First-principles data

Formula  Symmetry  Case  experiment  Method  Remark  Result
Be2Ta3  P4/mbm  -  -  PET-OMat-S (machine-learned potential)  -  E_f -0.18 eV/atom
L12 MnPt3  -  ferromagnetic  MnPt3 (Cu3Au type, Pm-3m): ordered moment 3.6 μB (for Mn, 77 K, neutron diffraction and magnetization)  r2SCAN+rVV10  -  average DOS within approximately ±0.4 eV of the Fermi level 0.672 states/eV per atom; spin polarization near the Fermi level 17.37 %; largest local magnetic moment (spin contribution) 4.031 μB
ordered Ni3Ge0.5Si0.5  P4/mmm, #123  (001)-plane biaxial strain: -3%  -  PET-OMAD-S (machine-learned potential)  -  volume 10.3 Å³ per atom
TiZnTeO6  Cm, #8  -  -  DFT (PBEsol)  doubtful: it includes the strain energy of another functional's geometry  E_f -1.74 eV/atom
NbOs2  Fd-3m  -  -  PET-OMat-S (machine-learned potential)  -  bulk modulus K 301 GPa
AgAlSe2  Pm  -  -  DFT (r2SCAN)  doubtful: the average over energy may be far from the value at the Fermi level itself, and can even change the other way  average DOS within approximately ±0.4 eV of the Fermi level 0.381 states/eV per atom
PtSn3S8  R-3m, #166  -  -  DFT (PBEsol)  -  C13 20.66 GPa; C33 104.4 GPa; C44 27.19 GPa
Al3AsSb2  P3m1  +3% biaxial strain in the (11-20) plane, other dimensions held  -  DFT (PBE)  doubtful: the gap is so narrow that the bands may be crossed or inverted  calculated Eg 0.03 eV